Calculated properties

CaZnSn in F-43m, Ga substituting for Sn, 1 in 8 by r²SCAN+SOC => substitution energy 0.69 eV
trigonal InPd<sub>2</sub>S<sub>3</sub> in P-3m1, Sn<sub>In</sub> center, 1-in-6 replacement by DFT (r2SCAN) => substitution energy 0.49 eV
trigonal SnRu<sub>3</sub>Sc<sub>2</sub> in P-3m1, Ag<sub>Ru</sub> center (next to 6 Sc and 2 Sn), 1-in-18 replacement by DFT (r2SCAN) (remark: doubtful) => substitution energy 0.36 eV
chromium gallium carbide MAX phase in P6<sub>3</sub>/mmc, Ge<sub>C</sub> center, 1-in-8 replacement by DFT (PBEsol) => substitution energy 3.87 eV